Q: What does rev-vdW-DF2 give for the reaction Al(CH3CH(CH2)CH3)2* + TiCpCl3* → Al(CH3CH(CH2)CH3)2Cl* + TiCpCl2* on Al-terminated Al3Ti(110) (remark: this method puts whole depositions too far uphill)?
A: The ΔE_rxn (species adsorbed separately) is -0.96 eV.

Task: estimate the optB86b-vdW result for a van der Waals stack of two identically oriented H-MoTe2 monolayers arranged as AbA BcB (under +2% biaxial strain, stacking listed bottom to top, anions in uppercase) (remark: not checked against measurements).
Answer: out-of-plane potential difference (top minus bottom, in vacuum) -67.3 mV, rigid-layer shear (C) mode frequency 16.8 cm-1, interlayer breathing mode of rigid layers 24.9 cm-1, energy spacing between the highest and second-highest valence bands at K 77 meV and electrostatic potential offset Δφ of the upper layer relative to the lower (averaged over atomic positions) -64.1 mV

Task: estimate the r²SCAN+rVV10 result for HfO2 (Pbcn, SG 60) with strontium at 3.12% of cation sites, charge neutrality being kept by oxygen vacancies at 1.56% of oxygen sites (epitaxial constraint: polar phase (001), biaxial strain -1%, orientation of lowest energy for this phase, 1 SQS, Hf31SrO63) (remark: not checked against measurements).
Answer: energy relative to the polar o-phase (Pca2_1) film 71.4 meV per formula unit

Q: What does r²SCAN+rVV10 give for the removal of one surface atom as Ru(g) on Ru(0001) + 1.3 O/nm² (adsorbed on the bare surface) (surface area of 0.76 nm² per cell) (remark: not checked against measurements; an upper bound)?
A: The lowest-energy removal cost among the sites examined, any ligands taken off the surface is 8.47 eV.

Q: What does HSE06 give for Zn_Sn in free-standing monolayer 1T-SnS2 (remark: not checked against measurements)?
A: The formation energy when neutral (from hcp Zn and α-Sn) is 1.41 eV.

Q: What does r2SCAN give for Al on Ni's site in B2 NiAl in Pm-3m (remark: not checked against measurements)?
A: The isotropic elastic dipole (positive for lattice expansion) is 7.3 eV.

Task: estimate the r²SCAN-D4//ωB97X-D3(BJ) result for the gas-phase dissociative ionization e⁻ + Hf(NH2)(NMe2)3 → Hf(NH2)(NMe2)2 + NMe2⁺ + 2 e⁻ (remark: not checked against measurements; a ground state's spin is unsure; the ion is taken intact, though it has a lower isomer).
Answer: thermochemical onset at 0 K 12.41 eV

Task: estimate the HSE06 result for Hf0.5Zr0.5O2:Si (18.8 cat%) in the monoclinic P21/c phase (fully relaxed Hf13Zr13Si6O64 supercell, one special quasi-random structure) (remark: not checked against measurements).
Answer: computed electronic band gap (counting any defect levels) 5.49 eV

Task: estimate the HSE06 result for C substituting for O in ordered Hf0.5Zr0.5O2 in Pc, monoclinic (polar orthorhombic phase, Hf and Zr in alternate (001) planes, charge +1, spin 1/2, on the O site with 2 Hf and 2 Zr at a mean 2.19 Å, about C1 symmetry, nucleus: O with 1 C at 1.43 Å, 2 Zr at 2.14 to 2.17 Å and 2 Hf at 2.72 to 2.75 Å, 1.43 Å from the atom with the most spin) (remark: this charge is never the stable one).
Answer: isotropic hyperfine interaction with the oxygen-17 nucleus -12.6 MHz, oxygen-17 anisotropic hyperfine constant b, defined by A∥ = a + 2b -19.3 MHz, ¹⁷O quadrupole coupling constant -7.76 MHz, asymmetry parameter η 0.14, spin-up minus spin-down electron count in the atom's Voronoi cell 0.108 electrons and s contribution to the site's PAW-sphere spin magnetisation 0.002 electrons

Q: What does optB88-vdW//r²SCAN+rVV10 give for an inhibitor layer of butanal (bound by butanal → C4H7O* + ½ H2) on clean TiN (100) facet (A = 1.78 nm² per cell) (remark: r2SCAN+rVV10 missed its lab check on layers' densities and losses)?
A: The reaction energy per added molecule from 0 to 0.6 per nm² is -1.39 eV, the reaction energy per added molecule from 0.6 to 1.1 per nm² is -1.50 eV, the reaction energy per added molecule from 1.1 to 2.2 per nm² is -1.57 eV, the reaction energy per added molecule from 2.2 to 2.8 per nm² is -1.56 eV, the reaction energy per added molecule from 2.8 to 3.9 per nm² is -1.40 eV and the reaction energy per added molecule from 3.9 to 4.5 per nm² is -1.07 eV.

Task: estimate the ωB97M-V/SMD//B3LYP-D4 result for the third transition state for Ti–O bond cleavage in Ti(OH)3-OTi(OH)3 (TiO2 cluster model) by HF in water (3 further explicit waters, etchant at 1 mol/L, a path on which the metal first binds the new group; at this point: Ti-O breaks).
Answer: Ti-O Wiberg bond order (bond to the leaving group) 0.09, IAO charge on the central Ti atom 1.56 e and q_IAO(leaving O) -0.77 e

Q: What does ωB97M-V/SMD//B3LYP-D4 give for the first transition state in the aqueous oxidation of the Si-H bond of Si(OSiH3)3-H (a cluster model of silicon's native oxide) by H2O2 (3 further explicit waters, etchant at 1 mol/L, multistep oxidation; at this point: Si-O forms and 2 H transfers)?
A: The Si-H Wiberg bond order (bond to the leaving group) is 0.80, the IAO charge on the central Si atom is 1.60 e, the q_IAO(leaving H) is -0.23 e and the Si-O WBO (bond being formed) is 0.47.